Compound	Space group	System	Functional	Remark	Result
GaAl7N8	Cm	Bi on Ga's site, an ordered alloy	r2SCAN meta-GGA	this charge state isn't settled	distance from the Bi atom to its nearest neighbour, N (charge -2) 2.28 Å; displacement of the Bi atom from the lattice site (charge -2) 0.36 Å
P solute at the fcc Rh Σ5 (001) twist boundary	-	interstitial occupancy, solute areal density of 2.77×10¹⁴ cm⁻²	r2SCAN + Landauer transport	this method missed its lab check on pure metals' clean boundaries; the solute changed the boundary's structure; the functionals differ widely on the added resistance; may not be converged	specific resistance added to the clean boundary's 0.048 fΩ m²; specific resistance 0.446 fΩ m²; mean electron reflection probability 51.5 %; Landauer conductance per area 1.154 ×10¹⁵ S/m²
α-quartz SiO$_{2}$	-	N$_{\mathrm{O}}$-H$_{\mathrm{i}}$, charge +1, spin 1/2, about C1 symmetry, nucleus: H with 1 N at 1.03 Å, part of the defect, 1.03 Å from the atom with the most spin	HSE06 hybrid DFT	-	isotropic ¹H hyperfine coupling a -58.6 MHz; axial ¹H hyperfine coupling b (A∥ = a + 2b) 28.2 MHz; net spin on the atom (in its Voronoi cell) 0.050 electrons; net s spin on the atom (in its PAW sphere) -0.014 electrons; net p spin on the atom (in its PAW sphere) 0.007 electrons
InGaZnO$_{4}$	#10	F$_{\mathrm{i}}$ center, Ga and Zn ordered in rows, charge 0, spin 1/2, about Cs symmetry, nucleus: Ga with 5 O at 1.94 to 2.11 Å and 1 F at 2.03 Å, 4.26 Å from the atom with the most spin	r2SCAN on HSE06 geometries	the isotropic part lacks core polarization; in a test radical the isotropic part was over 25% off the all-electron value	isotropic ⁶⁹Ga hyperfine coupling a -9.12 MHz; axial ⁶⁹Ga hyperfine coupling b (A∥ = a + 2b) 0.53 MHz
Ga-doped rutile TiO$_{2}$ with 2 Ga replacing Ti and 1 O vacancy per 8 formula units	-	most stable of the configurations considered, sp. gr. P1, a ≤ b (ideal rutile axes), single domain at 0 K, cell fixed at its stress-free shape and volume	r2SCAN+rVV10 with PBEsol's Born charges and ε∞	this method missed its lab check; functionals disagree on whether it's polar; the cell is polar, so this may be a frozen ferroelectric's response; undoped rutile TiO2 comes out much too soft	permittivity between fields of ±1 MV/cm (along b) 107; polarization induced by 1 MV/cm (along b, in the stiffer sense) 8.52 μC/cm²; energy density stored at 1 MV/cm (along b, in the stiffer sense) 3.43 J/cm³; polarization induced by 1 MV/cm (along b, in the softer sense) 10.33 μC/cm²; energy density stored at 1 MV/cm (along b, in the softer sense) 4.68 J/cm³
AlN	-	C$_{\mathrm{i}}$ center, charge 0, Cs symmetry, local vibrational mode: the only one, mainly a stretch of N-C	r2SCAN meta-GGA	the ground state's spin is unsure	harmonic wavenumber 1535 cm-1; harmonic wavenumber (¹³C in place of ¹²C at the defect's C) 1506 cm-1; harmonic wavenumber (¹⁵N in place of ¹⁴N at an N 1.31 Å from the defect's C) 1509 cm-1
antipolar orthorhombic (Pbca) ZrO2 with Y on 12.5% of the cation sites and compensating vacancies on 3.12% of the O sites, with the dopants filling adjacent cation planes in turn, normal to the polar phase's a axis	-	stress-free, Zr28Y4O62 cell	DFT (PBEsol)	not checked against measurements	theoretical band gap (counting any defect levels) 3.67 eV
Si(100)-(2×1):H with one H on each dimer atom	-	etch step (*Si)2SiF2 + HF(g) → (*Si)SiF3 + *SiH (HF breaking the Si-Si back bond; once the site has reacted with 1 HF), 1.18 nm² supercell	r2SCAN+rVV10	not checked against measurements	adsorption energy before reaction (negative if bound) -0.30 eV; reaction energy (from the separated reactants to the product) -1.29 eV
clean RuAl(110) slab	-	surface Ru atom (bonded to 6 Al and 4 Ru, and to O and C of the adsorbate; 0.1 Å above the adsorbate-free surface's top heavy atom; one of 3 alike) beside intact adsorbed tricarbonyl(1,3-cyclohexadiene)ruthenium, areal coverage of 1.00 per square nanometer	r2SCAN on r2SCAN+rVV10 geometries	-	Bader charge of Ru (ground state) -1.40 e; Bader charge of Ru (with the core hole, counting its charge) -1.30 e; range of the initial-state Ru 3d5/2 shifts over the like atoms (highest less lowest) 0.06 eV
CH3CCH adsorbed on Mo(321)	-	-	r2SCAN+rVV10//rev-vdW-DF2	the same calculation in rev-vdW-DF2 missed its lab check	adsorption energy (negative if bound) -4.06 eV; formation energy (against CH4(g) and H2(g)) 1.24 eV
ZnO	-	Mg$_{\mathrm{Zn}}$-V$_{\mathrm{Zn}}$, charge -1, spin 1/2, about Cs symmetry, nucleus: Zn with 4 O at 1.96 to 1.99 Å, 4.81 Å from the atom with the most spin, mean of 2 alike	HSE06 hybrid DFT	the isotropic part lacks core polarization	principal ⁶⁷Zn hyperfine value (smallest in size) -0.85 MHz; principal ⁶⁷Zn hyperfine value (middle in size) -1.65 MHz; principal ⁶⁷Zn hyperfine value (largest in size) -1.85 MHz
SiGe (F-43m) with Sb on 1.56% of the Ge sites (3.7×10²⁰ cm⁻³)	-	ordered alloy, periodic array of neutral dopants, at the undoped r2SCAN lattice, no spin-orbit coupling	HSE06 on r2SCAN geometries	not checked against measurements	Fermi level above the conduction band edge (undoped host with as many electrons in jellium) 0.156 eV
amorphous Ga$_{2}$O$_{3}$ (a-Ga$_{2}$O$_{3}$)	-	O atom (bonded to 3 Ga; 3.08 Å from the defect) at an O vacancy holding one H (charge +1; as H on metal; the missing O was bonded to 4 Ga; nearest metals Ga at 1.8 Å, Ga at 2.1 Å, Ga at 2.2 Å, Ga at 2.3 Å and Ga at 3.4 Å)	r2SCAN meta-GGA	such values missed their lab check; a learned potential made the glass	quadrupole coupling C_Q of ¹⁷O 5.72 MHz; field-gradient asymmetry η 0.55
bare Ge(100), with buckled dimers (p(2×2))	-	reaction SiH3Cl → SiH3* + Cl*, 1.28 nm² cell	rev-vdW-DF2//r2SCAN+rVV10	not checked against measurements	reaction energy (from the separated reactants to the adsorbed products) -1.08 eV
CNH$_{2}$ bound to the (001) face of β-Mo$_{2}$N terminated by both molybdenum and nitrogen	-	-	rev-vdW-DF2	-	shortest bond from adsorbate C to surface Mo 2.16 Å; shortest bond from adsorbate N to surface Mo 2.25 Å; C-N bond length within the adsorbate 1.46 Å; N-H bond length within the adsorbate 1.02 Å
Sc/W co-doped tetragonal HfO$_{2}$ (P42/nmc) with 6.25% Sc and 3.12% W on the cation sites	-	no applied stress, one SQS realization with cell contents Hf$_{29}$Sc$_{2}$WO$_{64}$	DFT (PBEsol)	not checked against measurements	mean optical permittivity 5.23
Ru(10$\bar{1}$0) at zero adsorbate coverage	-	etch step O3(g) → O (on 2 Ru) + O2 (on 2 Ru) (O3 breaking its O-O bond), 0.92 nm² supercell	rev-vdW-DF2//r2SCAN+rVV10	not checked against measurements; its electronic state is in doubt; r2SCAN+rVV10's magnetism here may be an artefact	reaction energy (from the separated reactants to the product) -6.81 eV
amorphous Ga-Zn oxide (Ga:Zn = 1:5)	-	Zn atom (neighbours O at 1.96, 1.99, 2.00 and 2.01 Å; nearest metal Zn at 2.80 Å; 3.87 Å from the defect) at an O vacancy (charge +1; the missing O was bonded to 4 Zn; nearest metals Zn at 1.5 Å, Zn at 2.0 Å, Zn at 2.0 Å, Zn at 2.9 Å and Zn at 3.5 Å)	r2SCAN meta-GGA	a learned potential made the glass; this form is never the stable one in HSE06	net s spin on the atom (in its PAW sphere) 0.001 electrons; net p spin on the atom (in its PAW sphere) 0.000 electrons; net d spin on the atom (in its PAW sphere) 0.002 electrons
AlBrI$_{2}$_ads → AlBrI_ads + I_ads on aluminum-terminated Al$_{3}$Ti(110)	-	-	rev-vdW-DF2	-	Al-I distance in the transition state (breaking bond) 3.01 Å; magnitude of the transition state's imaginary frequency (rigid slab) 15 cm-1; net Bader charge on the adsorbate in the transition state -1.25 e; zero-point correction to the forward barrier -0.01 eV
GaSb	-	Si$_{\mathrm{Sb}}$ center, charge -1, defect conc. 1E20 cm-3, w/o free-carrier scattering	r2SCAN + T-matrix and Boltzmann transport	this method missed its lab check on dopants that give free carriers	mean phonon-defect scattering rate from the mass change alone (0.5 THz) 0.032 ns⁻¹; mean phonon-defect scattering rate from the mass change alone (1 THz) 0.56 ns⁻¹; mean phonon-defect scattering rate from the mass change alone (1.5 THz) 5.3 ns⁻¹; mean phonon-defect scattering rate from the mass change alone (2 THz) 25 ns⁻¹; mean phonon-defect scattering rate from the mass change alone (3 THz) 14 ns⁻¹
reaction GeH$_{2}$(SiH$_{3}$)-H + F⁻ (Ge-H cleavage, aqueous, SiGe cluster model)	-	with 3 extra water molecules treated explicitly, 1 mol L⁻¹ etchant, direct pathway involving no adduct	ωB97M-V/C-PCM//B3LYP-D4	this method missed its lab check; ωB97M-V's barriers for Ge and SiGe are far above those from measured etch rates	Gibbs energy barrier at 25 °C (largest rise from the reactants or any minimum reached first) 178.6 kJ/mol; log10 of the Eyring rate per bond in s⁻¹ (25 °C, 1 mol/L of etchant) -18.5
amorphous SiN:H containing 20 at.% hydrogen (modeled as Si$_{44}$N$_{62}$H$_{26}$)	-	one Xe atom	rev-vdW-DF2 on r2SCAN+rVV10 geometries	not checked against measurements; the glass is a bond-switching model; in some cells counted from a lower form of the glass	solution energy at the lowest site (from the free gas, negative if bound, median over 5 cells) 0.84 eV
fluorite-type CoSi$_{2}$	#225	Ti$_{\mathrm{Co}}$-V$_{\mathrm{Co}}$, ground-state configuration along the migration path	RPBE	not checked against measurements	lowest principal value of the elastic dipole (positive if it expands the crystal) 2.8 eV; middle principal value of the elastic dipole (positive if it expands the crystal) 4.7 eV; highest principal value of the elastic dipole (positive if it expands the crystal) 5.2 eV
SiH$_{2}$I_ads → SiHI_ads + H_ads on silicon-terminated Mo$_{3}$Si(110)	-	-	harmonic transition-state theory on r2SCAN+rVV10//rev-vdW-DF2	the same calculation in rev-vdW-DF2 missed its lab check on barriers	log10 of the forward rate constant in s⁻¹ (200 °C) 11.8; log10 of the forward rate constant in s⁻¹ (300 °C) 12.0; log10 of the forward rate constant in s⁻¹ (400 °C) 12.1; log10 of the backward rate constant in s⁻¹ (300 °C, per site at unit coverages) 11.4
lone iridium adatom at an A step on Ir(111) whose edge has titanium in every second site	-	-	transition-state theory on PBEsol with r2SCAN+rVV10's prefactor	the same calculation in r2SCAN+rVV10 missed its lab check on barriers; the added element's arrangement is assumed	rate per path of hopping on the terrace (25 °C) 4300 s⁻¹; rate per path of hopping on the terrace (100 °C) 250000 s⁻¹; rate per path of hopping on the terrace (250 °C) 2.5e+07 s⁻¹; rate per path of hopping on the terrace (400 °C) 3.2e+08 s⁻¹
wurtzite GaN containing 25 at.% yttrium relative to total cations	-	no applied stress, one SQS realization with cell contents Ga$_{36}$Y$_{12}$N$_{48}$	r2SCAN+rVV10	not checked against measurements	electromechanical coupling kt² 8.3 %
GaAs	#216	substitutional Y on the Ga site at the (111) intrinsic stacking fault, net charge 0 e	HSE06 on r2SCAN geometries (VASP)	not checked against measurements	segregation energy (on the site nearest the fault plane, negative if bound) -0.180 eV
Co	#194	free-standing (0001) slab, 1.19 nm thick,, 6 atomic layers thick, [1$\bar{1}$00] transport direction, T = 300 K	RPBE on rescaled PBEsol geometries	not checked against measurements; a lower magnetic state may have been missed	ballistic conductance per width 16.8 G₀/nm; ballistic conductance per cross-sectional area 1.07 ×10¹⁵ S/m²; ratio to the bulk's ballistic conductance per area 1.03; ratio to the bulk's conductivity (at the same constant relaxation time) 1.16; share of the ballistic conductance in the majority spin channel 45 %
NH3 adsorbed on hydroxylated monoclinic HfO2(001), with 7.6 bridging OH per nm²	-	coverage 0.95 per nm², intact	ωB97M-V//r2SCAN+rVV10	not checked against measurements	adsorption energy (negative if bound) -1.17 eV
O vacancy near the monoclinic-HfO$_{2}$(001)/amorphous-SiO$_{2}$ interface	-	0.6 Å into the amorphous SiO2 from interface 1, total charge 0, reaction: the O vacancy + H2 → 2 H on its cations	HSE06 hybrid DFT	one path at one site in one model; a lower spin state wasn't relaxed; not checked against measurements	forward barrier 0.42 eV; reverse barrier 1.94 eV
near-interface Si vacancy in HfO$_{2}$/Si(001)	-	Si region, 1.7 Å from its upper (001) boundary with HfO$_{2}$ (interface no. 1), 4 Si in the site's first coordination shell	r2SCAN meta-GGA	one site in one model; the carrier is trapped on other atoms nearby; not converged with the cell's size; the same calculation in HSE06 missed its lab check	effective correlation energy U (charge -1) 0.39 eV
the gas-phase reaction HfCl4(OMe2) → HfCl4 + Me2O	-	-	ωB97M-V//PBE0-D3(BJ)	not checked against measurements	bond dissociation enthalpy at 298 K 74.1 kJ/mol; Gibbs energy of reaction at 298 K and 1 bar 30 kJ/mol; Gibbs energy of reaction at 500 K and 1 bar -1 kJ/mol; Gibbs energy of reaction at 700 K and 1 bar -32 kJ/mol